First-principles data

[r2SCAN+D3(BJ)] monoclinic Pd4TeSe3I8 (Cm) (remark: doubtful: the cell and its end members may not have kept one structure): enthalpy of mixing ΔH_mix from the P21/m end members PdTeI2 and PdSeI2 = -4.302 meV per atom